Relaxed structures from a DFT study of interstitial Si near the interface of HfO2/SiO2 on Si(001)

They can include metastable forms and reference structures, such as a clean host or a free molecule. Learned potentials proposed many of the starting structures, and made any amorphous part.

A periodic cell (H4Hf33O130Si123, charge +1, net moment 1 μB), relaxed in r2SCAN:
290
Lattice="10.8885 0 0 0 10.8885 0 1.0762 -0.3654 37.9438" pbc="T T T"
O 2.862 2.737 0.114
O 8.328 8.117 0.173
Si 9.469 9.275 0.248
Si 4.042 3.862 0.266
Si 1.601 1.74 0.399
Si 2.014 7.056 0.363
Si 4.112 9.393 0.394
Si 7.211 6.976 0.479
Si 7.522 1.806 0.551
Si 9.193 3.587 0.582
Si 0.253 8.157 1.526
Si 2.838 0.059 1.592
Si 5.685 2.79 1.633
Si 8.496 0.029 1.698
Si 3.042 5.471 1.703
Si 5.643 8.204 1.722
Si 0.113 2.776 1.833
Si 8.321 5.392 1.778
Si 4.283 1.387 2.955
Si 9.797 6.803 2.979
Si 1.542 9.541 2.981
Si 7.045 9.582 3.028
Si 6.939 4.112 3.14
Si 1.573 4.168 3.052
Si 4.356 6.814 3.111
Si 9.797 1.305 3.175
Si 5.642 0.038 4.365
Si 2.942 2.749 4.357
Si 8.362 2.716 4.423
Si 0.228 5.501 4.423
Si 2.926 8.2 4.369
Si 8.417 8.177 4.35
Si 0.271 -0.04 4.476
Si 5.66 5.478 4.517
Si 4.299 9.554 5.747
Si 1.621 1.384 5.772
Si 6.994 1.374 5.765
Si 4.264 4.092 5.784
Si 9.747 4.103 5.758
Si 7.072 6.848 5.788
Si 1.582 6.857 5.766
Si 9.748 9.509 5.777
Si 2.967 0.031 7.144
Si 8.376 0.008 7.098
Si 0.229 2.742 7.116
Si 5.651 2.743 7.122
Si 2.924 5.484 7.119
Si 8.408 5.463 7.147
Si 0.219 8.173 7.147
Si 5.677 8.204 7.122
Si 4.33 1.393 8.51
Si 9.732 1.373 8.46
Si 1.577 4.128 8.479
Si 7.013 4.097 8.482
Si 4.309 6.822 8.476
Si 9.759 6.821 8.524
Si 1.584 9.543 8.485
Si 7.041 9.56 8.492
Si 11.074 -0.003 9.817
Si 8.363 2.72 9.835
Si 2.971 2.798 9.826
Si 5.661 5.459 9.849
Si 2.967 8.194 9.841
Si 5.709 0.04 9.858
Si 11.115 5.459 9.874
Si 8.383 8.191 9.866
Si 1.58 1.396 11.068
Si 9.699 4.096 11.18
Si 1.606 6.836 11.207
Si 7.001 6.83 11.211
Si 4.364 9.553 11.187
Si 7.042 1.378 11.276
Si 4.331 4.12 11.266
Si 9.723 9.554 11.253
Si 2.982 0.1 12.403
Si 11.082 2.677 12.425
Si 2.982 5.531 12.603
Si 8.347 5.467 12.558
Si 5.689 8.197 12.62
Si 11.134 8.196 12.563
Si 8.351 -0.015 12.682
Si 5.692 2.745 12.653
Si 1.546 4.059 13.715
Si 1.684 9.624 13.755
Si 4.296 1.33 13.933
Si 9.809 1.344 13.919
Si 9.759 6.819 13.894
Si 7.026 4.136 14.031
Si 4.271 6.934 14.049
Si 7.014 9.508 14.133
Si 2.641 2.535 15.07
Si 10.946 5.199 15.071
Si 0.577 0.209 15.169
Si 8.749 2.984 15.177
Si 3.291 8.783 15.23
Si 5.108 10.412 15.242
Si 5.874 5.792 15.314
Si 8.263 7.86 15.388
O 1.589 1.41 15.633
O 9.846 4.112 15.694
O 7.093 6.79 15.776
H 0.814 5.843 16.172
O 3.072 3.363 16.408
O 8.212 2.188 16.512
H 5.389 -0.044 16.648
O 11.211 10.277 16.581
O 5.145 5.468 16.743
O 2.499 8.668 16.707
O 8.967 8.125 16.89
Si 1.311 9.409 17.546
O 6.455 3.535 17.841
Si 7.866 2.757 17.979
Si 2.604 3.42 17.952
O 1.071 4.008 18.075
Si 5.325 4.662 18.118
O 10.031 5.976 18.094
Si 9.82 7.566 18.149
O 11.232 8.314 18.277
O 9.211 3.529 18.492
O 2.724 1.942 18.58
O 3.83 4.262 18.636
Si 10.514 4.515 18.667
O 1.998 10.306 18.703
Si 6.911 8.81 18.792
O 7.468 1.546 18.973
O 6.006 5.518 19.315
Si 2.128 0.801 19.538
O 8.84 7.968 19.523
O 0.641 1.345 19.931
O 6.862 10.08 19.949
O 10.745 4.714 20.241
Si 7.642 0.666 20.285
O 9.21 0.339 20.427
Si 6.393 5.124 20.838
O 2.991 0.586 20.88
Si 10.475 1.081 21.092
O 7.829 4.457 21.12
Si 9.142 8.039 21.207
O 5.26 4.118 21.446
Hf 5.901 8.664 21.409
O 6.374 6.604 21.541
O 10.358 8.949 21.528
O 7.068 1.187 21.658
O 3.211 5.717 21.682
O 4.059 8.179 21.839
Hf 9.735 4.47 21.855
O 9.253 6.583 21.948
O 10.078 2.433 21.951
O 7.826 8.594 22.051
O 2.834 3.109 22.194
Si 3.869 4.334 22.209
O 1.482 7.642 22.185
O 11.058 0.264 22.355
Si 2.948 7.135 22.395
O 5.301 10.298 22.57
Hf 3.156 1.011 22.81
Hf 0.66 9.212 23.136
O 11.302 4.837 23.162
Hf 7.601 6.626 23.346
O 2.547 9.921 23.298
Hf 6.551 0.821 23.566
O 4.899 1.959 23.602
O 1.585 1.786 23.765
O 6.475 5.009 23.814
O 3.833 4.585 23.862
O 8.868 4.884 23.935
Hf 10.432 1.518 24.006
O 8.397 1.962 23.997
O 5.86 7.635 23.951
O 3.332 7.198 24.054
Hf 1.835 3.804 24.192
Hf 4.397 9.211 24.162
O 11.457 7.81 24.686
O 10.616 10.561 24.736
Hf 10.441 6.013 24.781
O 8.745 7.454 24.779
O 6.208 10.126 24.893
O 3.713 0.314 25.048
Hf 7.497 3.592 25
Hf 5.033 5.923 24.972
O 10.984 3.078 25.265
O 6.574 1.653 25.548
O 1.386 5.461 25.501
Hf 4.536 2.199 25.741
O 2.71 2.996 25.912
O 5.586 4.004 25.906
Hf 2.157 7.303 26.035
O 3.715 8.764 26.053
O 6.693 6.278 26.29
O 3.771 6.014 26.505
O 8.584 9.764 26.524
O 9.774 5.982 26.63
Hf 6.797 -0.259 26.776
O 1.439 0.764 26.834
Hf 8.291 7.587 26.792
Hf 10.506 10.401 26.807
O 7.992 3.752 26.884
O 1.276 9.109 26.878
Hf 2.999 10.465 26.927
O 9.909 1.441 27.015
Hf 0.931 2.705 27.184
O 4.683 0.871 27.347
O 6.489 8.795 27.557
Hf 6.503 4.911 27.875
O 9.964 7.945 28.018
O 1.962 6.904 28.084
O 7.259 1.124 28.188
O 10.376 3.906 28.203
O 2.235 3.783 28.325
Hf 8.867 2.483 28.375
O 4.905 3.649 28.415
Hf 3.38 5.458 28.503
O 8.002 6.18 28.535
Hf 9.933 5.843 28.773
O 5.227 6.369 28.842
O 2.753 9.731 28.878
O 10.608 10.329 28.875
Hf 0.825 8.504 28.99
Hf 5.594 1.877 29.207
O 0.917 1.858 29.329
O 7.295 3.473 29.387
Hf 5.764 8.31 29.396
O 5.412 10.477 29.648
O 3.725 1.505 29.886
O 11.062 6.924 30.108
Hf 2.345 2.959 30.211
O 9.273 1.881 30.263
O 2.917 5.092 30.382
O 7.379 8.193 30.371
Hf 3.616 10.362 30.526
Hf 10.891 0.484 30.592
O 9.526 4.673 30.73
O 4.397 8.464 30.879
O 0.893 9.355 30.888
O 5.836 2.514 31.224
Hf 7.917 3.247 31.396
O 1.934 0.859 31.592
O 1.037 3.687 31.643
Si 7.703 8.396 31.943
Si 10.562 4.506 31.954
O 3.482 3.365 32.078
O 7.059 4.928 32.066
O 2.387 7.204 32.25
O 9.163 7.831 32.202
Hf 11.155 7.864 32.155
O 9.867 0.097 32.271
O 7.454 9.945 32.306
Si 4.821 2.591 32.508
Hf 2.506 5.179 32.469
O 7.787 1.7 32.607
O 11.226 5.81 32.621
O 3.191 9.83 32.682
O 6.486 7.585 32.753
Si 8.392 0.244 32.918
O 4.256 1.097 32.851
O 4.711 5.937 32.942
Si 2.735 0.47 32.984
O 9.735 3.591 33.047
Hf 4.044 7.946 32.963
Si 6.362 5.931 33.093
O 5.437 3.304 33.836
O 11.186 8.725 33.928
O 1.916 0.776 34.303
O 2.424 5.199 34.423
O 8.246 0.068 34.538
O 7.176 5.83 34.5
Si 9.966 3.437 34.715
O 3.398 7.616 34.809
O 11.493 2.879 35.042
O 8.767 2.513 35.236
O 9.245 7.469 35.228
O 3.476 2.539 35.304
O 9.629 4.915 35.26
Si 1.944 1.958 35.43
Si 5.103 2.795 35.37
Si 2.425 6.454 35.445
Si 10.74 8.142 35.362
O 6.184 1.564 35.517
Si 8.476 6.06 35.465
Si 7.797 1.242 35.556
O 11.806 6.981 35.722
O 5.433 3.812 36.6
O 10.8 9.232 36.593
O 1.856 1.275 36.895
O 2.859 5.891 36.904
O 7.862 5.993 36.966
O 8.156 0.786 37.051
H 5.837 9.597 37.126
H 10.751 3.645 37.194
O 4.106 7.89 37.86

A periodic cell (H4Hf33O130Si123, charge +1, net moment 1 μB), relaxed in r2SCAN:
290
Lattice="10.8885 0 0 0 10.8885 0 1.0762 -0.3654 37.9438" pbc="T T T"
O 2.856 2.734 0.137
O 8.321 8.115 0.19
Si 9.467 9.267 0.232
Si 4.039 3.855 0.256
Si 2.011 7.044 0.342
Si 1.594 1.734 0.39
Si 4.11 9.388 0.387
Si 7.519 1.797 0.534
Si 7.205 6.967 0.466
Si 9.19 3.579 0.573
Si 0.249 8.145 1.52
Si 2.832 0.051 1.59
Si 5.681 2.778 1.629
Si 8.49 0.02 1.692
Si 3.034 5.462 1.7
Si 5.638 8.194 1.719
Si 0.103 2.765 1.834
Si 8.316 5.381 1.774
Si 4.276 1.377 2.949
Si 1.566 4.157 3.045
Si 9.789 6.793 2.97
Si 1.534 9.531 2.973
Si 7.039 9.572 3.019
Si 6.931 4.103 3.133
Si 4.346 6.805 3.104
Si 9.786 1.296 3.172
Si 8.408 8.165 4.349
Si 5.633 0.027 4.364
Si 2.933 2.737 4.358
Si 8.351 2.707 4.424
Si 0.217 5.488 4.421
Si 2.915 8.19 4.369
Si 5.649 5.465 4.513
Si 0.26 10.835 4.473
Si 4.288 9.544 5.743
Si 1.609 1.371 5.768
Si 6.982 1.363 5.763
Si 4.255 4.08 5.781
Si 9.735 4.092 5.756
Si 1.57 6.845 5.762
Si 7.06 6.835 5.783
Si 9.738 9.497 5.774
Si 2.952 0.016 7.147
Si 8.364 -0.004 7.098
Si 0.215 2.727 7.117
Si 5.636 2.728 7.127
Si 2.913 5.47 7.118
Si 5.663 8.189 7.122
Si 8.394 5.449 7.15
Si 0.207 8.159 7.15
Si 4.312 1.378 8.513
Si 9.718 1.359 8.461
Si 1.564 4.113 8.474
Si 7 4.081 8.484
Si 4.294 6.809 8.476
Si 9.744 6.808 8.524
Si 1.57 9.528 8.487
Si 7.028 9.547 8.485
Si 11.056 -0.02 9.825
Si 8.348 2.703 9.843
Si 2.947 2.781 9.831
Si 2.949 8.177 9.849
Si 5.693 0.02 9.858
Si 5.647 5.445 9.85
Si 11.103 5.441 9.871
Si 8.368 8.183 9.867
Si 1.555 1.38 11.078
Si 9.693 4.079 11.179
Si 1.582 6.819 11.211
Si 6.986 6.823 11.204
Si 4.351 9.533 11.19
Si 7.028 1.35 11.276
Si 4.311 4.104 11.259
Si 9.704 9.54 11.263
Si 2.965 0.082 12.405
Si 11.051 2.652 12.449
Si 8.352 5.472 12.543
Si 5.67 2.72 12.639
Si 2.959 5.509 12.602
Si 5.676 8.179 12.629
Si 11.107 8.175 12.578
Si 8.326 -0.04 12.704
Si 1.526 4.041 13.718
Si 1.665 9.605 13.75
Si 4.281 1.308 13.933
Si 9.728 6.814 13.927
Si 9.768 1.326 13.955
Si 7.027 4.123 13.968
Si 4.245 6.916 14.045
Si 6.995 9.474 14.158
Si 2.623 2.511 15.069
Si 10.936 5.19 15.079
Si 0.553 0.18 15.176
Si 8.707 2.997 15.193
Si 3.275 8.77 15.234
Si 5.866 5.742 15.258
Si 5.093 10.397 15.253
Si 8.229 7.832 15.464
O 1.565 1.388 15.615
O 9.835 4.097 15.68
O 7.046 6.744 15.788
H 0.832 5.824 16.162
O 3.061 3.316 16.415
O 8.067 2.306 16.528
O 11.196 10.241 16.572
H 5.37 -0.057 16.653
O 5.142 5.278 16.66
O 2.484 8.642 16.696
O 8.9 8.091 16.946
Si 1.278 9.356 17.549
Si 2.571 3.357 17.957
O 10.017 5.915 17.992
Si 7.901 2.751 18.072
O 1.081 4.002 18.081
Si 5.273 4.6 18.094
O 6.549 3.659 18.155
Si 9.776 7.508 18.198
O 11.217 8.239 18.227
O 9.295 3.451 18.514
O 2.671 1.883 18.569
O 3.814 4.195 18.642
Si 10.525 4.521 18.672
O 1.963 10.253 18.702
Si 5.301 7.461 18.88
O 7.485 1.506 18.964
O 5.787 5.749 19.256
Si 2.06 0.752 19.542
O 8.977 7.757 19.612
O 11.449 1.283 19.89
O 6.647 10.167 20.022
O 10.748 4.79 20.234
Si 7.536 0.604 20.294
O 9.123 0.283 20.469
Si 6.39 5.202 20.844
O 2.928 0.576 20.879
O 7.83 4.541 20.931
Si 10.391 1.058 21.068
Si 9.165 8.012 21.214
O 5.253 4.165 21.343
Hf 5.953 8.841 21.285
O 6.361 6.663 21.51
O 3.284 5.803 21.636
O 10.347 8.954 21.584
O 7.08 1.305 21.664
Hf 9.72 4.494 21.836
O 10.037 2.453 21.893
O 9.271 6.589 22.047
O 4.142 8.276 22.007
O 7.82 8.584 22.032
O 2.847 3.156 22.13
Si 3.872 4.382 22.163
O 1.542 7.706 22.158
O 11.028 0.294 22.344
Si 3.001 7.198 22.406
O 5.268 10.403 22.564
Hf 3.18 1.022 22.796
O 11.293 4.832 23.129
Hf 0.669 9.244 23.135
O 2.543 9.977 23.321
Hf 7.578 6.694 23.364
Hf 6.545 0.884 23.535
O 4.894 2.029 23.605
O 1.599 1.821 23.723
O 3.837 4.622 23.813
O 6.471 5.032 23.769
O 8.857 4.89 23.929
Hf 10.436 1.55 23.968
O 8.413 2.009 24.008
O 3.328 7.193 24.073
O 5.874 7.634 24.057
Hf 4.432 9.216 24.116
Hf 1.85 3.828 24.161
Hf 10.436 6.031 24.748
O 11.459 7.827 24.665
O 10.626 10.606 24.732
O 8.751 7.476 24.794
O 6.248 10.148 24.849
Hf 7.502 3.625 24.996
Hf 5.035 5.926 24.97
O 3.741 0.352 25.05
O 11.001 3.095 25.247
O 6.578 1.676 25.545
O 1.385 5.481 25.463
Hf 4.543 2.215 25.743
O 2.717 3.028 25.888
O 5.59 4.027 25.891
Hf 2.16 7.322 26.007
O 3.711 8.784 26.021
O 6.719 6.262 26.295
O 3.769 6.025 26.503
O 8.604 9.771 26.526
O 9.786 5.989 26.611
Hf 6.816 -0.246 26.733
O 1.458 0.784 26.831
Hf 8.3 7.593 26.793
Hf 10.522 10.427 26.787
O 7.994 3.753 26.89
O 1.276 9.122 26.866
Hf 3.019 10.476 26.899
O 9.929 1.461 27.014
Hf 0.938 2.723 27.15
O 4.697 0.874 27.352
O 6.49 8.812 27.539
Hf 6.511 4.914 27.875
O 9.971 7.938 28.023
O 1.954 6.906 28.069
O 7.271 1.122 28.175
O 10.387 3.912 28.197
O 2.242 3.789 28.314
Hf 8.873 2.49 28.364
O 4.913 3.641 28.401
Hf 3.378 5.47 28.483
O 8.017 6.173 28.542
Hf 9.949 5.849 28.754
O 5.228 6.378 28.835
O 2.77 9.724 28.857
O 10.617 10.334 28.865
Hf 0.835 8.511 28.97
Hf 5.602 1.866 29.19
O 0.922 1.865 29.336
O 7.296 3.466 29.388
Hf 5.764 8.325 29.375
O 5.412 10.48 29.655
O 3.73 1.505 29.887
O 11.073 6.931 30.108
Hf 2.355 2.962 30.193
O 9.274 1.88 30.261
O 2.921 5.101 30.373
O 7.379 8.203 30.355
Hf 3.607 10.361 30.51
Hf 10.896 0.49 30.575
O 9.532 4.667 30.731
O 4.4 8.464 30.873
O 0.918 9.361 30.875
O 5.847 2.502 31.224
Hf 7.923 3.241 31.38
O 1.942 0.858 31.594
O 1.051 3.691 31.639
Si 10.572 4.505 31.948
Si 7.708 8.402 31.924
O 3.494 3.371 32.069
O 7.071 4.924 32.064
Hf 11.161 7.864 32.124
O 2.391 7.207 32.245
O 9.169 7.841 32.19
O 9.878 0.092 32.267
O 7.457 9.95 32.298
Hf 2.511 5.18 32.446
Si 4.828 2.592 32.499
O 7.803 1.706 32.619
O 11.23 5.813 32.617
O 6.497 7.587 32.742
O 3.205 9.833 32.685
Si 8.403 0.244 32.906
O 4.26 1.109 32.876
O 4.72 5.939 32.933
Hf 4.053 7.948 32.939
Si 2.744 0.471 32.98
O 9.756 3.589 33.052
Si 6.37 5.935 33.077
O 5.439 3.309 33.833
O 11.196 8.716 33.917
O 1.923 0.773 34.303
O 2.431 5.193 34.411
O 8.257 0.061 34.532
O 7.18 5.833 34.494
Si 9.976 3.435 34.709
O 3.412 7.615 34.803
O 11.501 2.88 35.058
O 8.784 2.508 35.249
O 9.254 7.462 35.234
O 3.482 2.535 35.323
O 9.633 4.908 35.27
Si 10.753 8.132 35.343
Si 1.95 1.954 35.422
Si 5.109 2.792 35.356
Si 2.438 6.451 35.421
Si 7.806 1.238 35.539
O 6.193 1.566 35.517
Si 8.481 6.055 35.451
O 11.821 6.981 35.728
O 5.435 3.803 36.601
O 10.8 9.222 36.586
O 1.855 1.269 36.893
O 2.869 5.882 36.889
O 8.153 0.774 37.043
O 7.861 5.99 36.957
H 5.835 9.595 37.122
H 10.764 3.646 37.196
O 4.103 7.886 37.867

A periodic cell (H4Hf33O130Si123, charge +2), relaxed in r2SCAN:
290
Lattice="10.8885 0 0 0 10.8885 0 1.0762 -0.3654 37.9438" pbc="T T T"
O 2.861 2.757 0.164
Si 4.047 3.874 0.244
O 8.333 8.132 0.214
Si 9.477 9.284 0.219
Si 2.026 7.06 0.333
Si 1.601 1.749 0.388
Si 4.126 9.408 0.375
Si 7.533 1.815 0.525
Si 7.218 6.98 0.46
Si 9.208 3.601 0.563
Si 0.266 8.166 1.525
Si 2.851 0.071 1.593
Si 5.697 2.801 1.633
Si 8.506 0.042 1.696
Si 3.05 5.484 1.706
Si 5.653 8.217 1.719
Si 0.114 2.788 1.839
Si 8.335 5.398 1.778
Si 4.293 1.401 2.945
Si 1.582 4.179 3.039
Si 9.806 6.816 2.965
Si 1.55 9.554 2.97
Si 7.055 9.594 3.014
Si 6.946 4.125 3.133
Si 4.362 6.83 3.101
Si 9.8 1.318 3.172
Si 5.654 0.054 4.367
Si 8.368 2.732 4.433
Si 2.951 2.761 4.363
Si 0.234 5.512 4.425
Si 2.933 8.217 4.375
Si 8.426 8.189 4.353
Si 0.278 -0.028 4.478
Si 5.665 5.492 4.517
Si 4.308 9.573 5.741
Si 1.626 1.397 5.767
Si 7.001 1.388 5.765
Si 4.273 4.108 5.781
Si 9.754 4.119 5.756
Si 1.588 6.869 5.761
Si 7.077 6.862 5.782
Si 9.756 9.523 5.774
Si 8.384 0.022 7.108
Si 0.236 2.756 7.125
Si 5.659 2.759 7.132
Si 2.932 5.498 7.127
Si 5.684 8.22 7.128
Si 2.973 0.046 7.152
Si 8.414 5.478 7.155
Si 0.226 8.185 7.154
Si 4.335 1.409 8.51
Si 9.736 1.391 8.461
Si 1.581 4.144 8.479
Si 7.02 4.115 8.486
Si 4.316 6.84 8.476
Si 9.763 6.837 8.524
Si 1.591 9.556 8.483
Si 7.048 9.574 8.493
Si 11.076 0.009 9.825
Si 2.978 2.816 9.835
Si 5.715 0.057 9.868
Si 8.37 2.739 9.852
Si 5.671 5.483 9.862
Si 11.119 5.474 9.884
Si 2.972 8.21 9.852
Si 8.389 8.205 9.88
Si 1.582 1.411 11.06
Si 9.703 4.12 11.191
Si 1.607 6.853 11.21
Si 7.01 6.851 11.227
Si 4.375 9.565 11.189
Si 7.047 1.393 11.282
Si 4.338 4.142 11.264
Si 9.726 9.568 11.261
Si 2.984 0.117 12.405
Si 11.089 2.688 12.435
Si 8.358 5.49 12.593
Si 2.987 5.551 12.61
Si 5.701 8.224 12.645
Si 11.132 8.206 12.582
Si 8.349 -0.004 12.697
Si 5.699 2.77 12.659
Si 1.552 4.078 13.707
Si 1.693 9.634 13.748
Si 4.294 1.356 13.915
Si 9.816 1.351 13.914
Si 9.762 6.846 13.933
Si 7.029 4.151 14.044
Si 4.273 6.958 14.05
Si 7.025 9.528 14.169
Si 2.642 2.555 15.078
Si 10.967 5.214 15.088
Si 0.581 0.212 15.177
Si 8.759 2.986 15.189
Si 3.298 8.806 15.242
Si 5.865 5.808 15.337
Si 5.109 10.457 15.253
Si 8.271 7.884 15.465
O 1.588 1.422 15.604
O 9.868 4.111 15.663
O 7.091 6.8 15.759
H 0.872 5.835 16.168
O 3.069 3.375 16.406
O 8.229 2.186 16.509
H 5.341 0.085 16.635
O 11.221 10.271 16.567
O 5.116 5.502 16.746
O 2.506 8.674 16.696
O 8.944 8.137 16.946
Si 1.307 9.396 17.556
O 6.479 3.583 17.755
Si 7.873 2.787 17.975
Si 2.609 3.414 17.966
O 10.071 5.957 17.989
O 1.083 4.004 18.081
Si 5.333 4.674 18.117
Si 9.814 7.539 18.203
O 11.242 8.292 18.248
O 9.227 3.539 18.467
O 2.725 1.923 18.555
O 3.848 4.244 18.63
Si 6.273 9.115 18.648
Si 10.522 4.535 18.662
O 2.007 10.303 18.686
O 7.436 1.609 18.977
O 6.015 5.516 19.308
Si 2.126 0.796 19.538
O 8.964 7.804 19.59
O 0.636 1.335 19.909
O 6.778 10.161 19.898
O 10.723 4.768 20.229
Si 7.631 0.694 20.27
O 9.197 0.348 20.381
Si 6.384 5.13 20.843
O 2.999 0.577 20.865
Si 10.462 1.079 21.072
O 7.826 4.476 21.111
Si 9.152 8.003 21.216
Hf 5.886 8.67 21.324
O 5.257 4.107 21.43
O 6.336 6.604 21.547
O 10.327 8.958 21.583
O 7.083 1.205 21.655
O 3.223 5.715 21.681
O 10.066 2.438 21.919
Hf 9.727 4.479 21.859
O 9.268 6.58 22.035
O 4.085 8.183 21.961
O 7.795 8.576 21.99
O 2.83 3.1 22.174
Si 3.868 4.321 22.204
O 1.493 7.647 22.173
O 11.056 0.273 22.335
Si 2.946 7.118 22.421
O 5.296 10.306 22.542
Hf 3.161 0.995 22.809
Hf 0.658 9.209 23.141
O 11.3 4.823 23.157
O 2.541 9.926 23.295
Hf 7.569 6.622 23.356
Hf 6.544 0.807 23.55
O 4.898 1.955 23.593
O 1.588 1.78 23.759
O 6.469 4.985 23.821
O 3.831 4.56 23.859
O 8.86 4.855 23.942
Hf 10.429 1.513 23.984
O 8.397 1.95 23.995
O 5.855 7.586 24.041
O 3.306 7.152 24.078
Hf 4.414 9.17 24.119
Hf 1.833 3.795 24.189
O 11.447 7.798 24.679
O 10.613 10.562 24.728
Hf 10.426 6.005 24.767
O 8.724 7.436 24.791
O 6.212 10.103 24.867
O 3.715 0.312 25.04
Hf 7.497 3.573 25.004
Hf 5.025 5.889 24.992
O 10.981 3.06 25.261
O 6.569 1.628 25.54
O 1.368 5.446 25.499
Hf 4.529 2.183 25.73
O 2.704 2.986 25.914
O 5.584 3.979 25.923
Hf 2.147 7.288 26.024
O 3.7 8.752 26.023
O 6.691 6.243 26.319
O 3.758 5.995 26.521
O 8.584 9.744 26.521
O 9.763 5.962 26.625
O 1.436 0.751 26.836
Hf 8.281 7.564 26.793
Hf 10.504 10.39 26.793
Hf 6.799 10.612 26.75
O 7.985 3.723 26.896
O 1.266 9.094 26.87
Hf 3.001 10.45 26.898
O 9.909 1.426 27.016
Hf 0.927 2.692 27.169
O 4.674 0.86 27.348
O 6.479 8.783 27.551
Hf 6.499 4.887 27.89
O 9.96 7.92 28.021
O 1.943 6.883 28.085
O 7.251 1.096 28.183
O 10.371 3.883 28.207
O 2.226 3.769 28.33
Hf 8.86 2.46 28.367
O 4.893 3.634 28.442
Hf 3.372 5.446 28.501
O 8.004 6.148 28.555
Hf 9.935 5.825 28.759
O 5.219 6.356 28.855
O 2.756 9.701 28.856
O 10.603 10.311 28.872
Hf 0.823 8.488 28.973
Hf 5.585 1.847 29.197
O 0.915 1.839 29.343
O 7.287 3.439 29.395
Hf 5.759 8.3 29.387
O 5.394 10.455 29.652
O 3.718 1.481 29.901
O 11.053 6.915 30.117
Hf 2.345 2.941 30.205
O 9.262 1.854 30.269
O 2.901 5.085 30.39
O 7.378 8.194 30.366
Hf 3.589 10.336 30.51
Hf 10.886 0.467 30.58
O 9.524 4.643 30.741
O 4.39 8.443 30.883
O 0.918 9.342 30.879
O 5.843 2.474 31.232
Hf 7.915 3.219 31.383
O 1.933 0.841 31.606
O 1.044 3.667 31.655
Si 7.703 8.389 31.935
Si 10.567 4.485 31.955
O 3.49 3.354 32.078
O 7.065 4.903 32.074
Hf 11.154 7.843 32.12
O 9.162 7.828 32.211
O 9.873 0.071 32.278
O 2.385 7.189 32.257
O 7.449 9.935 32.319
Si 4.823 2.572 32.503
Hf 2.504 5.162 32.454
O 7.801 1.694 32.64
O 11.224 5.794 32.624
O 6.49 7.569 32.748
O 3.201 9.817 32.694
Si 8.4 0.229 32.917
O 4.253 1.097 32.901
O 4.715 5.921 32.949
Hf 4.05 7.933 32.939
Si 2.739 0.454 32.988
O 9.752 3.575 33.066
Si 6.365 5.918 33.081
O 5.44 3.295 33.834
O 11.206 8.7 33.918
O 1.923 0.762 34.317
O 2.42 5.183 34.427
O 8.259 0.052 34.548
O 7.182 5.823 34.501
Si 9.976 3.428 34.715
O 3.411 7.61 34.814
O 11.5 2.873 35.074
O 9.259 7.46 35.248
O 3.484 2.531 35.343
O 8.786 2.505 35.273
O 9.636 4.902 35.283
Si 10.759 8.127 35.34
Si 1.95 1.951 35.423
Si 5.11 2.786 35.353
Si 8.485 6.05 35.448
Si 2.436 6.448 35.422
Si 7.807 1.234 35.542
O 6.194 1.564 35.537
O 11.825 6.983 35.758
O 5.438 3.808 36.597
O 10.803 9.23 36.58
O 1.859 1.273 36.905
O 2.879 5.885 36.897
O 7.869 5.995 36.964
O 8.151 0.772 37.055
H 5.847 9.614 37.11
H 10.795 3.682 37.197
O 4.117 7.904 37.872
